Crystal	Space group	Case	Functional	Result
Y₃Pt (001)	Pnma	thickness t = 9.7 Å	r²SCAN+rVV10	surface energy per unit area 1.38 J/m²
SrCa₃Hf₄Sb₈	R3̄m	-	r²SCAN	density 6.892 g/cm^3; avg. NN distance r_NN 2.990 Å; unit cell dimension a 8.456 Å; lattice constant c 22.13 Å; average nearest-neighbor distance around Ca (CN = 6) 3.187 Å; average nearest-neighbor distance around Sr (CN = 6) 3.220 Å
MgIn₂ (010)	Cm	thickness t = 6.7 Å	WC	DOS near E_F (about ±0.2 eV) 0.388 states/eV per atom
MoRuAl₄ (010)	Cmmm	thickness t = 12.7 Å	GGA-PBEsol	work function Φ 3.86 eV